Calculated properties

When Mo on Hf's site in a stack of monoclinic HfO2(010) between Mo(110) electrodes with 5.6 more O per nm² (3.2 Å from the electrode's outer plane at interface 1, in the monoclinic HfO2, at a site bonded to 7 O, 9.4×10¹³ per cm²) is calculated with LAK (remark: one site in one model; not checked against measurements), the formation energy at the electrode's Fermi level (against bcc Mo and hcp Hf) is 5.13 eV.
We ran r²SCAN on r²SCAN+rVV10 geometries on an isolated slab with 6 metal-atom layers built from bulk antipolar Pbca HfO2 in the (100) orientation (indexed on a 10.0 × 5.2 × 5.0 Å cell, with 2 HCl taken up on each face per 26 Å² cell) (remark: not checked against measurements; sensitive to the arrangement of H) and found that its unsigned vacuum potential jump ΔV_vac between opposite faces is 0.00 eV.
We ran r²SCAN on an In atom (bonded to 6 O at 2.11 to 2.32 Å) in amorphous In-Ga-Zn-O (In:Ga:Zn = 5:1:3) (defect-free, quenched sample 3) (remark: such values missed their lab check, which had only other elements; a learned potential made the glass) and found that its ¹¹⁵In quadrupolar coupling constant C_Q is -168 MHz and its electric field gradient asymmetry parameter is 0.09.
We ran r²SCAN on r²SCAN+rVV10 geometries on the reaction Si-N + HF → Si-F + H-N of one molecule with one Si-N bond in amorphous Si3N4 (at the bond with the lowest transition state found) (remark: barely checked against measurements; a learned potential made the glass; probably about 0.2 eV too low, to judge by coupled cluster on molecules; the molecule may have easier ways to react; the attacked bond doesn't fully break) and found that its activation energy relative to the molecule's lowest-energy state next to the bond is 0.30 eV.
We ran transition-state theory on RPBE with r²SCAN+rVV10's prefactor on a single Ni adatom on W(100) (remark: the same calculation in r2SCAN+rVV10 missed its lab check on barriers; the prefactor is assumed, and may be tenfold off) and found that its site-exchange rate per path with a top-layer atom, 25 °C is 4.3e-12 s⁻¹, its site-exchange rate per path with a top-layer atom, 100 °C is 2.9e-07 s⁻¹, its site-exchange rate per path with a top-layer atom, 250 °C is 0.089 s⁻¹ and its site-exchange rate per path with a top-layer atom, 400 °C is 99 s⁻¹.
When a Zn atom (bonded to 4 O; 3.51 Å from the defect) at an O vacancy holding one H (charge +1; as H on metal; the missing O was bonded to 1 In and 3 Zn; nearest metals Zn at 1.9 Å, In at 2.1 Å, Zn at 2.3 Å, Zn at 2.8 Å and Zn at 3.2 Å) in amorphous oxide of In and Zn in the atomic ratio 1:3 is calculated with HSE06 on r²SCAN geometries (remark: such values missed their lab check; a learned potential made the glass), the ⁶⁷Zn quadrupolar coupling constant C_Q is 18.1 MHz.
When gaseous V(NH2)3 (name: triamidovanadium) is calculated with CCSD(T)//ωB97X-D3(BJ) (remark: not checked against measurements), the AIE is 6.79 eV, the adiabatic electron affinity is 0.48 eV and the anion vertical electron detachment energy (VEDE) is 1.04 eV.
We ran harmonic transition-state theory on r²SCAN+rVV10//rev-vdW-DF2 on the reaction SiH2CH3* → SiHCH3* + H* on Si-terminated Mo3Si(110) (remark: the same calculation in rev-vdW-DF2 missed its lab check on barriers) and found that its 200 °C forward rate constant, log10(k/s⁻¹) is 11.3, its 300 °C forward rate constant, log10(k/s⁻¹) is 11.7 and its 400 °C forward rate constant, log10(k/s⁻¹) is 11.9.
When N on O's site next to a vacancy of O in monoclinic ZrO2 (P21/c) (charge 0, spin 1/2, on the O site with 4 Zr at a mean 2.21 Å and the O site with 3 Zr at a mean 2.09 Å, about C1 symmetry, nucleus: Zr with 5 O at 2.09 to 2.18 Å and 1 N at 2.12 Å, 4.14 Å from the atom with the most spin) is calculated with HSE (remark: hardly checked against measurements for such a metal; much of the isotropic part may be the PAW potential's error; the isotropic part is numerically unsure by about 3 MHz; the orbital term is left out, and may be large; the isotropic part lacks core polarization), the isotropic hyperfine parameter a for zirconium-91 is -32.0 MHz.
We ran scalar-relativistic r²SCAN on a neutral Si atom interacting with a neutral Au atom in vacuum (lowest electronic state found, spin-unrestricted) and found that its number of spin-up minus spin-down electrons with the atoms 0.6 Å apart is 1, its number of spin-up minus spin-down electrons with the atoms 0.7 Å apart is 1, its number of spin-up minus spin-down electrons with the atoms 0.8 Å apart is 1, its number of spin-up minus spin-down electrons with the atoms 0.9 Å apart is 3, its number of spin-up minus spin-down electrons with the atoms 1 Å apart is 3 and its number of spin-up minus spin-down electrons with the atoms 1.1 Å apart is 3.
When SiH2F2* → SiH2F* + F* on Mo(111) is calculated with optB88-vdW//rev-vdW-DF2 (remark: not checked against measurements), the energy change of the surface reaction, each species adsorbed on its own is -1.02 eV.
When the gas-phase reaction RuHF2 → RuF + HF is calculated with r²SCAN-D4//PBE0-D3(BJ) (remark: not checked against measurements; spin-orbit coupling is treated only roughly), the enthalpy change of the reaction at 298 K is 233.3 kJ mol⁻¹.
When the nitrogen-on-oxygen substitutional defect in amorphous indium-gallium-zinc oxide (In:Ga:Zn molar ratio of 2:1:1) (at an O site originally bonded to Zn at 1.97 Å, In at 2.16 Å, In at 2.18 Å, In at 2.26 Å) is calculated with HISS (remark: a learned potential made the glass; not checked against measurements, and a related check on crystals missed; one site in one model), the (−/+) thermodynamic transition level below the conduction band edge is 1.34 eV and the (−/+) thermodynamic transition level above the valence band edge is 2.02 eV.
When the reaction H* + H* → H2(g) (recombinative desorption) at the two atoms of one dimer (Si-H and Si-H) on H-passivated Si(001)-(2×1) with one As atom immediately below the reaction site (2.36 nm² cell) is calculated with rev-vdW-DF2//r²SCAN+rVV10 (remark: r2SCAN+rVV10 missed its lab check on barriers; its electronic state is in doubt), the Ea,rev (from adsorbed products) is 1.01 eV.
We ran ωB97M-V/SMD//B3LYP-D4 with no outer waters on [BaF(H2O)7]+ (solvent: water) (distorted dodecahedral, singlet) and found that its barium–fluorine Wiberg bond order (WBO) is 0.05 and its maximum Ba–OH₂ Wiberg bond index is 0.04.
When the acid–base equilibrium [V(H2O)6]²⁺ ⇌ H⁺ + [V(OH)(H2O)5]⁺ in aqueous medium is calculated with LC-ωPBE-D3(BJ)/SMD//B3LYP-D4 with no outer waters and a literature proton hydration energy (remark: the same calculation in ωB97M-V/SMD missed its lab check; the method's mean absolute error on like measurements is 4.1 log units), the ionisation constant pKa at 25 °C is 13.1.
We ran transition-state theory on HSE06-D3(BJ)//r²SCAN+rVV10 with a ωB97M-V cluster correction on the etch step Cl2(g) → Cl (held as an anion, near the surface but with no covalent bond to it) + Cl (on the site's own Si and its neighbour Ge), with the surface's Si-Ge (the named bond) parted (the first reaction of Cl2 near the Si-Ge dimer bond of (*Ge)(*GeCl)(*Si)SiCl) on Si0.5Ge0.5(100)-(2×1) with its dimer atoms each bearing one Cl (1.22 nm² cell) (remark: r2SCAN+rVV10 missed its lab check on barriers; another bond may react more easily; one random arrangement of the alloy) and found that its log10(rate/s⁻¹) per free site, from the gas at 1 Torr and 25 °C is -11.0, its log10(rate/s⁻¹) per free site, from the gas at 1 Torr and 250 °C is -5.2, its log10(rate/s⁻¹) per free site, from the gas at 1 Torr and 600 °C is -2.0, its log10 of the rate coefficient in s⁻¹ for crossing the activation barrier from the adsorbed state, 25 °C is -3.8 and its log10 of the rate coefficient in s⁻¹ for crossing the activation barrier from the adsorbed state, 250 °C is 3.0.
We ran ωB97X-D3(BJ) on the transition state for gas-phase addition of HCHO to WO2Cl2 to form W(HCOO)(OH)Cl2 (singlet path, step 1 of 2) and found that its H–C distance (bond broken in the reaction) is 1.10 angstrom, its Mayer bond order of the H–C bond broken in the reaction is 0.93, its separation of the hydrogen and oxygen atoms between which the reaction forms a bond is 2.31 angstrom, its Mayer bond order of the new H–O bond made by the reaction is 0.00, its separation of the carbon and oxygen atoms between which the reaction forms a bond is 3.12 angstrom and its Mayer bond order of the new C–O bond made by the reaction is 0.00.
We ran r²SCAN+rVV10 on the reaction Zn* + F* + Hacac(g) → Zn(acac)* + HF(g) at a top Zn atom (originally bonded to 5 F) on (110) surface of ZnF2 (1.65 nm² cell) (remark: not checked against measurements) and found that its reaction energy of the ligand's uptake is -0.44 eV.
When an O vacancy holding one H (charge 0; as H on metal; the missing O was bonded to 1 In and 2 Ga; nearest metals In at 2.0 Å, Zn at 2.2 Å, In at 3.1 Å, Ga at 3.2 Å and Ga at 3.2 Å) in amorphous In-Ga-Zn oxide (In:Ga:Zn = 2:3:1) is calculated with HSE06 on r²SCAN geometries (remark: not checked against measurements; a learned potential made the glass; this form is never the stable one in HSE06), the second-moment width √M2 of the full In, Ga and H ESR hyperfine envelope is 471.1 mT, the standard deviation of the complete electron paramagnetic resonance line shape from hyperfine coupling to all indium, gallium and hydrogen nuclei but the single largest contributor is 23.2 mT and the spin participation ratio (as a fraction of a cell of about 170 atoms) is 0.033.
We ran RPBE//rev-vdW-DF2 on scission of CH3Cl* into CH3* and Cl* on Si-terminated MnP-type RhSi(011) (cell axes ordered b < a < c) (remark: not checked against measurements) and found that its energy change of the surface reaction, each species adsorbed on its own is -1.98 eV.
When H at the coincidence interface of Cu(111) with two sheets of graphene (one solute atom per 0.66 nm², matched at 12:13 surface cells, rotated by 16.1°, graphene strained by -1.5% and -1.5%) is calculated with RPBE+D4 (remark: the same calculation in r2SCAN missed its lab check; an idealized interface, with no sites tried inside the graphene), the Rice-Wang cohesion enhancement per segregant atom on the graphene fracture face (negative values indicate embrittlement) is 1.66 eV.
When the third transition state in the aqueous cleavage of the Si-F bond of Si(OSiH3)3-F (a cluster model of fluorinated SiO2) by water (helped by NH3) (3 further explicit waters, etchant at 1 mol/L, associative path; at this point: Si-F breaks) is calculated with ωB97M-V/SMD//B3LYP-D4, the Wiberg bond order between the central Si and the leaving F is 0.20, the IAO charge on the central Si atom is 1.89 e and the IAO partial charge of the leaving fluorine atom is -0.64 e.
We ran ωB97M-V//ωB97X-D3(BJ) on the gas-phase dissociation SeCl(OiPr)⁺ → Se(OiPr) + Cl⁺ (remark: not checked against measurements; the ion is at best metastable) and found that its fragmentation energy at 0 K is 7.17 eV.
When a neutral Ar atom interacting with a neutral Cu atom in vacuum (lowest electronic state found, relative to the separate atoms) is calculated with scalar-relativistic ωB97M-V (remark: not checked against measurements), the two-body interaction energy at 1.8 Å separation is 2.050 eV, the two-body interaction energy at 2 Å separation is 0.902 eV, the two-body interaction energy at 2.2 Å separation is 0.435 eV, the two-body interaction energy at 2.4 Å separation is 0.227 eV, the two-body interaction energy at 2.6 Å separation is 0.121 eV and the two-body interaction energy at 2.8 Å separation is 0.062 eV.
We ran rev-vdW-DF2 on cyclo-C(CH3)CH2CH2CH2CH/Al3Sc(111) (Al/Sc termination) (remark: this method missed its lab check on binding energies) and found that its adsorption Gibbs free energy ΔG_ads(T, p) at T = 200 °C and p = 10 Pa, harmonic approximation is 0.59 eV, its adsorption Gibbs free energy ΔG_ads(T, p) at T = 300 °C and p = 10 Pa, harmonic approximation is 0.84 eV and its adsorption Gibbs free energy ΔG_ads(T, p) at T = 400 °C and p = 10 Pa, harmonic approximation is 1.09 eV.
When an W atom dissolved interstitially in amorphous Ta36Si14N50 (relaxed from the largest voids, mean over sites) is calculated with r²SCAN (remark: a learned potential made the glass), the Bader charge of W at its equilibrium site is 1.13 e, the atoms-in-molecules (AIM) volume of W at its stable site is 14.9 Å^3, the magnetic moment of W at rest is 0.0 μB and the nearest-neighbor distance of W in the relaxed structure is 2.04 angstrom.
When an O atom (bonded to 2 In and 1 Ga; 3.91 Å from the defect) at an O vacancy holding two H (charge 0; as two H on metals; the missing O was bonded to 1 In and 2 Ga; nearest metals Ga at 1.9 Å, Ga at 2.0 Å, In at 2.2 Å, In at 3.2 Å and Ga at 3.2 Å) in amorphous oxide of In and Ga in the atomic ratio 1:1 is calculated with r²SCAN (remark: not checked against measurements; a learned potential made the glass; with the core hole its sign may differ), the initial-state chemical shift of the O 1s binding energy from its mean in the defect-free film is -0.24 eV and the initial-state O 1s core-level binding energy shift relative to the same atom in the defect-free structure is -0.02 eV.
We ran TASK on r²SCAN geometries on InP (F-43m) with Mg on 3.12% of the In sites (6.1×10²⁰ cm⁻³) (periodic array of neutral dopants, at the undoped r2SCAN+rVV10 lattice, no spin-orbit coupling) (remark: not checked against measurements) and found that its cell volume times rms matrix element of the dopant potential between valence states separated by 0.53 Å⁻¹ and lying 0.23 eV from the band edge is 19 eV Å³.
We ran r²SCAN on the fcc Cu(111) / 3 atomic planes of Ta-terminated rock-salt TaN(111) / hcp Ru(0001) junction (listed from the bottom up, matched at 13:9:12 surface cells, strained by up to 1.4%, each crystal's close-packed rows turned from the last one's by 14° then 30°) (remark: an idealized interface) and found that its net Bader charge per unit area of the lower Cu is -4.5 e/nm², its net Bader charge per unit area of the TaN is 10.3 e/nm² and its net Bader charge per unit area of the upper Ru is -5.7 e/nm².
When a neutral Zn atom interacting with a neutral Tl atom in vacuum (lowest electronic state found, relative to the separate atoms) is calculated with scalar-relativistic Hartree-Fock (remark: not checked against measurements; lacks spin-orbit coupling, which matters here), the two-body interaction energy at 1.8 Å separation is 7.622 eV, the two-body interaction energy at 2 Å separation is 3.641 eV, the two-body interaction energy at 2.2 Å separation is 1.765 eV, the two-body interaction energy at 2.4 Å separation is 0.861 eV and the two-body interaction energy at 2.6 Å separation is 0.421 eV.
We ran r²SCAN on an O atom (bonded to 2 In and 2 Zn; to 1 In and 2 Zn without the defect; 2.50 Å from the defect) at interstitial H (charge -1; as H on metal; nearest metals Zn at 1.7 Å, In at 2.0 Å, Ga at 2.9 Å, Zn at 2.9 Å and Zn at 3.2 Å) in amorphous In-Ga-Zn oxide (In:Ga:Zn = 3:1:2) (remark: not checked against measurements; a learned potential made the glass; usually not the lowest form at this charge; without the cell's charged background, about 0.2 eV higher per unit of positive charge; with the core hole its sign may differ) and found that its initial-state chemical shift of the O 1s binding energy from its mean in the defect-free film is -0.29 eV and its initial-state O 1s core-level binding energy shift relative to the same atom in the defect-free structure is -0.12 eV.